First-principles data

(2×1) phase of H-covered Si(001), band of the wag of BH2 bonded to two Si (mixed with the antisymmetric Si-B stretch of BH2 bonded to two Si; one mode per cell) at the reacting site after the step BH3(g) + H* → BH2* + H2(g) (at a surface Si atom), cell covering 2.4 square nanometres by r²SCAN+rVV10 (remark: not checked against measurements; other bonds also changed, which the equation doesn't show; the product may have lower forms) => infrared intensity (per cell, field normal to the surface) 8.5 km/mol
clean rutile SnO2 (110) surface, ordered monolayer of the carboxylic acid C9H18O2 (R-COOH → RCOO* + H*, R = octyl, H* on a surface anion), 4.66 molecules/nm², 2 per cell by r²SCAN+rVV10 on rev-vdW-DF2 geometries (remark: this kind of calculation missed its lab check; sensitive to the slab's thickness; such changes were mostly too negative; not every molecule is bonded to the surface; protons moved, so the layer isn't quite the equation's product) => change in work function on coating (the step in the vacuum level, with no band bending) -2.24 eV
cubic gallium arsenide (GaAs) in #216, interstitial H atom at the Ga-type core of the Frank partial of vacancy character, (111) stacking fault bounded by a 1/3⟨111⟩ partial running along ⟨110⟩, minimum-energy core found, linear defect density 1 per 16.0 Å by r2SCAN (remark: this method missed its lab check in Si; includes the potential of a charged line, which depends on the cell) => binding energy to the dislocation (positive if they attract, Fermi level 0.09 eV above the valence band) 1.33 eV, binding energy to the dislocation (positive if they attract, Fermi level 0.85 eV above the valence band) 1.61 eV
amorphous In2O3, H atom (neighbours In at 1.91 Å (which has 6 O), In at 1.98 Å (5 O); nearest O at 2.51 and 2.57 Å) at interstitial H (charge -1; as H on metal; nearest metals In at 1.9 Å, In at 2.0 Å, In at 2.8 Å, In at 3.3 Å and In at 3.6 Å) by HSE06 on r²SCAN geometries (remark: such values missed their lab check, which had only other elements; a learned potential made the glass; usually not the lowest form at this charge) => quadrupole coupling C_Q of ²H 0.038 MHz, field-gradient asymmetry η 0.63
SnSSe (S-Sn-Se from the bottom) on PtSe2 bilayer with the top layer displaced halfway from the AbC AbC toward the AbC BcA stacking, bottom-up stacking notation, uppercase anions, strained into a commensurate 1×1 cell by rev-vdW-DF2 (remark: not checked against measurements; sensitive to the choice of valence shells) => energy relative to AbC AbC stacking 34.69 meV per unit cell, interlayer spacing between the facing atomic planes 2.968 Å
TS2 of H2O attack on the Si–N bond in aqueous solution, Si(NH2)2(OH)–NHSiH3 Si3N4 model cluster, 1 further explicit water, in pure water, associative path; at this point: H transfer by B3LYP-D4/C-PCM => Si-N distance (bond to the leaving group) 1.924 Å, magnitude of the imaginary frequency 439 cm-1
surface-hydroxylated m-ZrO2(001) (7.5 OH_br/nm²), Hf atom (in C7H11HfN; bonded to N and 5 C, and to 3 O of the surface) of the adsorbed product of the step O-H* + O-Hf(C5H5)(NMe2)2* → (O)2Hf(C5H5)(NMe2)* + HNMe2 (earlier: HfCp(NMe2)3 binds at O-H and loses NMe2 as HNMe2), θ = 0.93 nm⁻² by PBEsol ΔSCF on r²SCAN+rVV10 geometries (remark: not checked against measurements; the product may have lower forms; less sure for a transition metal in a compound) => core-level Hf 4f7/2 binding-energy shift (relative to Hf bonded to 3 N and 5 C in gaseous HfCp(NMe2)3) 0.72 eV
gaseous GaMe2(iPr-amd), name: (N,N'-diisopropylacetamidinato)dimethylgallium by ωB97M-V//ωB97X-D3(BJ) (remark: not checked against measurements; the ion is at best metastable) => anion vertical detachment energy 0.32 eV
the aqueous reaction CH3C(O)OOH + SiF2(OH)(CH3) → CH3COOH + SiF2(OH)(OCH3), undissociated molecules at 1 mol/L in pure water, no explicit solvent by LC-ωPBE-D3(BJ)/SMD//B3LYP-D4 (remark: checked against only a few measurements) => Gibbs energy of reaction at 25 °C -318.2 kJ/mol
adsorbed Ta cluster of size n = 6 on Rh(111), putative global minimum, unreacted with the surface by r²SCAN+rVV10 (remark: this method missed its lab check; a larger cell may hold a lower, longer shape; the slab's magnetism may be an artefact) => binding energy per atom against isolated adatoms (positive if bound) -0.18 eV, energy per atom relative to the bulk metal 0.40 eV, binding energy per atom against free atoms (positive if bound) 7.90 eV, energy to split into adsorbed clusters of 4 and 2 atoms 0.28 eV, energy to split into adsorbed clusters of 3 and 3 atoms 0.61 eV
reaction Ru(PhEt)(chd)* + O* → Ru(cyclo[CH2CHCHCHCHCH])(PhEt)* + OH* on Ru(10-15) precovered with 5.9 O per nm², 1.69 nm² cell, PhEt: ethylbenzene, chd: 1,3-cyclohexadiene by harmonic transition-state theory on optB88-vdW//rev-vdW-DF2 (remark: the same calculation in rev-vdW-DF2 missed its lab check on clean surfaces' barriers; a bond is so stretched that an adsorbate may be little more than its pieces; the layer rearranges into a higher form than its reference, and a lower one may exist; the barrier may be far too high, as the path may not begin at the reactant's lowest pose; the search may have missed a lower arrangement of the layer; a lower path, on which other bonds change too, may exist; only an estimate, as no saddle converged; may be too fast, as any rise to the separated fragments isn't counted) => log10 of the forward rate constant in s⁻¹ (200 °C, per site at unit coverages) 0.6, log10 of the forward rate constant in s⁻¹ (300 °C, per site at unit coverages) 3.0, log10 of the forward rate constant in s⁻¹ (400 °C, per site at unit coverages) 4.6
cubic Ta in #229, substitutional V on the Ta site at the 1/2⟨111⟩ 71° mixed dislocation, b = 1/2⟨111⟩, line direction ⟨111⟩, slip plane (110), defect spacing of 8.5 Å along the line by PBEsol (remark: the same calculation in r2SCAN missed its lab check) => binding energy to the dislocation (positive if they attract) 0.59 eV